La2CI in P63/mmc by DFT-PBEsol → crystal density 6.66 g/cm3, electronic density of states at the Fermi level N(EF) 0.51 per eV per atom